Q: What does r2SCAN+rVV10 give for the etch step (*Ge)GeF3 + HF(g) + H2O(g) → *GeH + GeF4(g) + H2O(g) (HF breaking the last Ge-Ge back bond, with H2O as the proton's relay; once the site has reacted with 2 HF) on Ge(111) with a single hydrogen atom chemisorbed on each first-layer germanium atom (periodic slab with a lateral area of 1.25 nm²) (remark: this method missed its lab check on barriers; a barrierless path may exist; a lower path may exist; may include the relief of strain in an etched pit; other bonds change too)?
A: The activation energy of the reverse reaction starting from the adsorbed products is 0.63 eV.

Task: estimate the rev-vdW-DF2//r2SCAN+rVV10 result for the reaction O-H* + SiMe3(NMe2) → O-SiMe3* + HNMe2 (first ligand exchange) on α-quartz SiO2(10-10) with 7.6 vicinal silanols per nm² (1.31 nm² slab cell) (remark: r2SCAN+rVV10 missed its lab check on barriers; a barrierless path may exist; a higher saddle may lie on the way; a lower path may exist; other bonds change too; the saddle covers only a later part of the step; the saddle covers only part of the step).
Answer: reverse reaction barrier relative to the adsorbed product state 1.73 eV

Q: What does DFT-r2SCAN give for a Si•(Si₂Ge) dangling bond near the SiO2/Si0.75Ge0.25(110) interface with the Si0.75Ge0.25 held to the Si in-plane lattice (0.8 Å into the Si0.75Ge0.25 from interface 2, total charge 0, reaction: Si• + H2O → Si-OH + H) (remark: one path at one site in one model; the bonds that change differ from those named; the released atom ends up bonded, not free; not checked against measurements)?
A: The E_a,rev is 0.45 eV.

Task: estimate the DFT-HSE06 result for a Si dangling bond (backed by two Si and one O) near the interface of HfO2 on Si(001) (0.4 Å into the Si from interface 1, the upper (001) face of Si against HfO2, total charge 0, reaction: Si• + H2S → Si-SH + H) (remark: one path at one site in one model; the bonds that change differ from those named; the released atom ends up bonded, not free; not checked against measurements).
Answer: E_a,rev 0.33 eV

Q: What does RPBE//r2SCAN+rVV10 give for the reaction OH* + H2S → SH* + H2O (surface group's replacement) on hydroxylated (0001) surface of wurtzite-type ZnO, bearing 5.6 bridging OH groups per square nanometre (1.08 nm² slab cell) (remark: not checked against measurements; a barrierless path may exist; a higher saddle may lie on the way; the polar slab has an unscreened field; the product isn't quite the equation's; the saddle covers only a later part of the step; the saddle covers only part of the step)?
A: The reverse reaction barrier relative to the adsorbed product state is 0.48 eV.

Task: estimate the rev-vdW-DF2//r2SCAN+rVV10 result for the reaction Si2H5* → SiH2* + SiH3* (decomposition of an adsorbed fragment; the group's SiH3 moves to a surface Si atom that is two bonds from its site, and its Si atom bonds to a surface Ge atom that is two bonds from its site) at the two atoms of one dimer (Si-Si2H5 and Si-H) on otherwise clean Si0.5Ge0.5(001)(2×1) of an unrelaxed epilayer lattice-locked to silicon, −2.0% biaxial strain (2.36 nm² slab cell) (remark: r2SCAN+rVV10 missed its lab check on barriers; a lower path may exist; one random arrangement of the alloy; other bonds change too; the product isn't quite the equation's; the reference surface isn't in its lowest form).
Answer: E_a,rev 0.22 eV

Task: estimate the r2SCAN+rVV10 result for a regular Si-Si bond near the interface of SiO2 on Si(001) (model 2) (1.9 Å into the Si from interface 1, total charge 0, reaction: Si-Si + NH3 → Si-NH2 + H-Si) (remark: one path at one site in one model; an end point may not be fully relaxed; more than one step, with one saddle converged; not checked against measurements).
Answer: E_a,rev 1.94 eV

Task: estimate the rev-vdW-DF2//r2SCAN+rVV10 result for the reaction O-H* + Si2Cl6 → O-Si(SiCl3)Cl2* + HCl (first ligand exchange; SiCl3 = trichlorosilyl) on hydroxylated monoclinic ZrO2(-111), with 2.3 terminal OH, 2.3 bridging OH and 2.3 H2O per nm² (periodic cell with a 1.33 nm² cross section) (remark: r2SCAN+rVV10 missed its lab check on barriers; a higher saddle may lie on the way; other bonds change too; the saddle covers only a later part of the step; the saddle covers only part of the step).
Answer: reverse barrier height measured from the adsorbed product state 0.05 eV